First-principles data

Formula	Theory	Shortest bond from adsorbate C to surface Ru [Å]	Longest C-H bond length within the adsorbate [Å]	Longest C-C bond length within the adsorbate [Å]
Ru(0001) with adsorbed CH2CCH2	rev-vdW-DF2	2.04	1.13	1.45